First-principles data

PdPtAl₂ (P2₁, No. 4) was studied in r2SCAN meta-GGA, where its absorption of a small sphere in water (400 to 700 nm) equals 14 μm²/μm³ and its absorption of a small sphere in water (700 to 1350 nm) equals 3.8 μm²/μm³.
PdPt4Te8 (R-3m) was studied in r2SCAN+rVV10, where its absorption of a small sphere in water (400 to 700 nm) equals 21 μm²/μm³ and its absorption of a small sphere in water (700 to 1350 nm) equals 4.8 μm²/μm³.
Pd₄Ag₃Au₄ (Immm, No. 71) was studied in r2SCAN meta-GGA, where its absorption of a small sphere in water (400 to 700 nm) equals 20 μm²/μm³ and its absorption of a small sphere in water (700 to 1350 nm) equals 5.8 μm²/μm³.
Within r2SCAN meta-GGA, SrNi12B6 (R-3m) is found to have an absorption of a small sphere in water (400 to 700 nm) of 20 μm²/μm³ and an absorption of a small sphere in water (700 to 1350 nm) of 5.3 μm²/μm³.
Within r2SCAN meta-GGA, CoNiCuSi (F4̄3m, No. 216) is found to have an absorption of a small sphere in water (400 to 700 nm) of 23 μm²/μm³ and an absorption of a small sphere in water (700 to 1350 nm) of 5.0 μm²/μm³.
CuAu2Zn4 (R-3m) was studied in r2SCAN meta-GGA, where its absorption of a small sphere in water (400 to 700 nm) equals 26 μm²/μm³ and its absorption of a small sphere in water (700 to 1350 nm) equals 1.5 μm²/μm³.
Within r2SCAN meta-GGA, MoCr₄Ir (F4̄3m, No. 216) is found to have an absorption of a small sphere in water (400 to 700 nm) of 8.9 μm²/μm³ and an absorption of a small sphere in water (700 to 1350 nm) of 2.5 μm²/μm³.
CaMg₂Zn₆ (Immm, No. 71) was studied in r2SCAN meta-GGA, where its absorption of a small sphere in water (400 to 700 nm) equals 12 μm²/μm³ and its absorption of a small sphere in water (700 to 1350 nm) equals 2.8 μm²/μm³.
ordered ZrGa₀.₅Al₁.₅ (R3̄m, No. 166) was studied in r2SCAN meta-GGA, where its absorption of a small sphere in water (400 to 700 nm) equals 11 μm²/μm³ and its absorption of a small sphere in water (700 to 1350 nm) equals 3.5 μm²/μm³.
BaAlGeF (P4/nmm, No. 129) was studied in r2SCAN meta-GGA, where its absorption of a small sphere in water (400 to 700 nm) equals 3.3 μm²/μm³ and its absorption of a small sphere in water (700 to 1350 nm) equals 1.4 μm²/μm³.
CaLa₂Cu₄Si₄ (Immm, No. 71) was studied in r2SCAN meta-GGA, where its absorption of a small sphere in water (400 to 700 nm) equals 18 μm²/μm³ and its absorption of a small sphere in water (700 to 1350 nm) equals 6.4 μm²/μm³.
Rh₂AuBi₂ (P4/mbm, No. 127) was studied in r2SCAN meta-GGA, where its absorption of a small sphere in water (400 to 700 nm) equals 12 μm²/μm³ and its absorption of a small sphere in water (700 to 1350 nm) equals 4.7 μm²/μm³.
Au2In3Ga (P-4m2) was studied in r2SCAN meta-GGA, where its absorption of a small sphere in water (400 to 700 nm) equals 8.8 μm²/μm³ and its absorption of a small sphere in water (700 to 1350 nm) equals 4.0 μm²/μm³.
Within r2SCAN meta-GGA, Ta₅W₄ (I4/mmm, No. 139) is found to have an absorption of a small sphere in water (400 to 700 nm) of 12 μm²/μm³ and an absorption of a small sphere in water (700 to 1350 nm) of 5.2 μm²/μm³.
Within r2SCAN meta-GGA, Sc₃Ag₂In (P4/mmm, No. 123) is found to have an absorption of a small sphere in water (400 to 700 nm) of 22 μm²/μm³ and an absorption of a small sphere in water (700 to 1350 nm) of 7.7 μm²/μm³.
La7In (Fm-3m) was studied in r2SCAN meta-GGA, where its absorption of a small sphere in water (400 to 700 nm) equals 14 μm²/μm³ and its absorption of a small sphere in water (700 to 1350 nm) equals 3.0 μm²/μm³.